Calculated properties

TiC/2.1 nm HfO2/0.7 nm SiO2 (O-plane vacancies: 3, contact-plane vacancies: 4, 2nd plane: 4 N); r2SCAN; threshold voltage Vth -0.274 V; base-10 logarithm of the gate leakage current density -2.63 A/cm²; effective work function of the gate electrode (Φm,eff) 3.94 eV